Compound; Symmetry; System; Theory; Remark; Energy relative to the R-3m order [meV/atom]
ScGaN2; Imma; -; WC; doubtful: it includes the strain energy of another functional's geometry; 27.03
ordered Ba0.5Sr0.5O; Imma; P-1 order; SevenNet-0 (machine-learned potential); -; 15.06
PbSnS2; P4/mmm; -; GGA-PBEsol; -; 2.921
Ag1 In1; Imma; -; GGA-PBEsol; doubtful; 1.513